{"formula": "wurtzite gallium nitride", "sg": "P63mc, No. 186", "case": "substitutional phosphorus impurity at the nitrogen site paired with interstitial beryllium (P_N–Be_i), charge +1, spin 1/2, about Cs symmetry, nucleus: Ga with 4 N at 1.93 to 1.97 Å, 3.88 Å from the atom with the most spin", "xc": "PBEsol on HSE06 geometries", "remark": "this charge is never the stable one; the isotropic part lacks core polarization", "isotropic ⁶⁹Ga hyperfine coupling a [MHz]": 64.6, "axial ⁶⁹Ga hyperfine coupling b (A∥ = a + 2b) [MHz]": 1.06}
{"formula": "monoclinic gallium oxide", "case": "substitutional vanadium impurity at the gallium site, charge +1, spin 1/2, on the Ga site with 6 O at a mean 2.00 Å, about Cs symmetry, nucleus: Ga with 4 O at 1.83 to 1.88 Å, 3.47 Å from the atom with the most spin, mean of 2 alike", "xc": "HSE", "remark": "the isotropic part lacks core polarization", "isotropic ⁶⁹Ga hyperfine coupling a [MHz]": 4.72, "axial ⁶⁹Ga hyperfine coupling b (A∥ = a + 2b) [MHz]": 0.62}
{"formula": "zincblende gallium arsenide", "sg": "F-43m, No. 216", "case": "substitutional oxygen impurity at the arsenic site paired with a substitutional tellurium impurity at the arsenic site (O_As–Te_As), charge +1, spin 1/2, about C1 symmetry, nucleus: Ga with 4 As at 2.45 Å, 4.05 Å from the atom with the most spin, the higher in isotropic coupling's size of 2 such", "xc": "PBEsol on HSE06 geometries", "remark": "this charge is never the stable one; the isotropic part lacks core polarization", "isotropic ⁶⁹Ga hyperfine coupling a [MHz]": 113, "axial ⁶⁹Ga hyperfine coupling b (A∥ = a + 2b) [MHz]": 4.49}